{"compound": "tetragonal CuNi2Sn", "space_group": "P4/mmm", "method": "PET-OMat-S (machine-learned potential)", "lowest Γ-point phonon frequency excluding acoustic modes (imaginary reported as negative) [cm^-1]": 128.3}
{"compound": "orthorhombic YSiNO2", "space_group": "Imma", "method": "SevenNet-l3i5 (machine-learned potential)", "lowest Γ-point phonon frequency excluding acoustic modes (imaginary reported as negative) [cm^-1]": -161.5}
{"compound": "monoclinic C5H10N2O6", "space_group": "P21", "system": "at 2 GPa", "method": "rVV10", "lowest Γ-point phonon frequency excluding acoustic modes (imaginary reported as negative) [cm^-1]": 71.36}
{"compound": "tetragonal Fe2AlS2", "space_group": "I4/mmm", "method": "PET-OMat-S (machine-learned potential)", "lowest Γ-point phonon frequency excluding acoustic modes (imaginary reported as negative) [cm^-1]": -127.0}
{"compound": "rhombohedral Au6Al", "space_group": "R-3", "method": "SevenNet-l3i5 (machine-learned potential)", "lowest Γ-point phonon frequency excluding acoustic modes (imaginary reported as negative) [cm^-1]": -36.95}
{"compound": "Sn3SeTe2", "space_group": "P-3m1", "system": "-0.5% uniaxial strain along [0001]", "method": "PET-OMAD-S (machine-learned potential)", "lowest Γ-point phonon frequency excluding acoustic modes (imaginary reported as negative) [cm^-1]": 29.06}
{"compound": "La2WO6", "space_group": "Pmn21", "system": "-0.75% biaxial strain in the (001) plane", "method": "PBEsol", "lowest Γ-point phonon frequency excluding acoustic modes (imaginary reported as negative) [cm^-1]": 41.38, "one-third of the trace of the high-frequency dielectric tensor": 4.728, "direction-averaged n(0)": 2.174}
{"compound": "Nb4Sn4BiSb3", "space_group": "I4mm", "method": "PET-OMat-S (machine-learned potential)", "lowest Γ-point phonon frequency excluding acoustic modes (imaginary reported as negative) [cm^-1]": 59.88}
{"compound": "trigonal BaSrSe2O8", "space_group": "P-3m1", "method": "LDA", "lowest Γ-point phonon frequency excluding acoustic modes (imaginary reported as negative) [cm^-1]": -87.76}
{"compound": "monoclinic Mg3LuAl2N3O3", "space_group": "C2/m", "method": "SevenNet-0 (machine-learned potential)", "lowest Γ-point phonon frequency excluding acoustic modes (imaginary reported as negative) [cm^-1]": -156.1}
{"compound": "HfAu4Zn", "space_group": "F-43m", "method": "PBEsol", "lowest Γ-point phonon frequency excluding acoustic modes (imaginary reported as negative) [cm^-1]": -70.62}
{"compound": "trigonal In2Al4As3Bi3", "space_group": "P3m1", "method": "PET-OMAD-S+D3(BJ) (machine-learned potential)", "lowest Γ-point phonon frequency excluding acoustic modes (imaginary reported as negative) [cm^-1]": 21.22}